Simulation summary

Cd2BeTe3 in #9
functional: r2SCAN
volume: 30.4 Å³ per atom

KNaMg2As2 in P4mm
functional: MACE-MPA-0 (machine-learned potential)
lowest optical phonon at the zone centre (negative if imaginary): 85.63 cm⁻¹

AgLi3Cl4 in #160, biaxial ε∥ = +1%, (0001) plane
functional: PBEsol
volume: 21.6 Å³ per atom

TaGaBa2O6 in #225, constrained to the Ba2InTaO6 lattice
functional: r2SCAN+D3(BJ)-ATM
static dielectric constant: 169.6

TaVMoRu in P4mm, +1.5% biaxial strain in the (100) plane, other dimensions held
functional: r2SCAN-L
density of states within about 0.2 eV of the Fermi level: 0.439 states/eV per atom
mean Fermi velocity: 3.496 10⁵ m/s
energy relative to the unstrained cell: 11.44 meV/atom
mean in-plane stress, positive in tension: 8.117 GPa

Li3Cs3P2 in #166
functional: r2SCAN
remark: without LO-TO splitting
highest zone-center phonon frequency: 526 cm⁻¹

hexagonal close-packed Rh
functional: PBEsol
resistivity at 300 K: 7.9 μΩ cm
observed: Rh (fcc, Fm-3m): resistivity = 4.51 μΩ cm (293 K)

GaYCu2Se4 in #121, constrained to the Cu2InGaSe4 lattice
functional: r2SCAN
lowest optical phonon at the zone centre (negative if imaginary): 28.87 cm⁻¹

TaBa2RbO5 in #71
functional: SevenNet-l3i5 (machine-learned potential)
formation energy: -2.66 eV per atom

SnCdAgCuSSe3 in #1
functional: HSE06
volume: 25.6 Å³ per atom

MgZnAl in I4mm
functional: PET-MAD-S 1.6 (machine-learned potential)
bulk modulus: 58 GPa

Co4Zr3Ge4 in #71, biaxial ε∥ = -0.8%, (001) plane
functional: r2SCAN
volume: 14.6 Å³ per atom

TaRuAl in I4mm
functional: PET-MAD-S 1.6 (machine-learned potential)
lowest optical phonon at the zone centre (negative if imaginary): 156.2 cm⁻¹

Rb2AlH5 in P4/mmm, on the lattice of Cs2AlH5
functional: G0W0+BSE
binding energy of the lowest direct exciton: 0.960 eV
refractive index at 589 nm with excitons: 1.718

MoW2TaAs4 in #38, constrained to the TaW2MoP4 lattice
functional: HSE12s
density of states within about 0.2 eV of the Fermi level: 0.269 states/eV per atom

Pd4CdSc in #216, constrained to the ScCdNi4 lattice
functional: optB88-vdW
density of states within about 0.2 eV of the Fermi level: 0.297 states/eV per atom